[HSE06 ΔSCF on r²SCAN+rVV10 geometries] Si(100)-(2×1), with one OH and one H on each dimer, and every OH on the same side of the row, Cl atom (bonded to Ta; one of 5 alike) of intact adsorbed TaCl5, coverage 0.85 per nm² (remark: not checked against measurements; the surface is metastable, as it has a lower form): core-level Cl 2p3/2 binding-energy shift (relative to Cl bonded to Ta in gaseous TaCl5, a mean over 5 such atoms) = -2.52 eV
[r²SCAN ΔSCF on r²SCAN+rVV10 geometries] α-cristobalite SiO2(101) surface with 4.9 single silanol groups per nm², Cl atom (in CH3Cl3W; bonded to W; accepting an H bond from O; one of 3 alike) of the adsorbed product of the step O-WCl4* + AlMe3 → O-WMeCl3* + AlMe2Cl (earlier: WCl5 binds at O-H and loses Cl as HCl), at a coverage of 0.61/nm² (remark: not checked against measurements; the product may have lower forms): core-level Cl 2p3/2 binding-energy shift (relative to Cl bonded to H in gaseous HCl) = -2.93 eV, initial-state part of the Cl 2p3/2 shift (relative to Cl bonded to H in gaseous HCl) = -0.57 eV, final-state (screening) part of the Cl 2p3/2 shift (relative to Cl bonded to H in gaseous HCl) = -2.36 eV